Computed values

Crystal, Symmetry, Functional, Calculated Eg [eV]
K3Sb2Te3, R3, r2SCAN+rVV10, 1.63
LiCs2AsO4, "I-4, tetragonal", hybrid DFT (HSE06), 5.97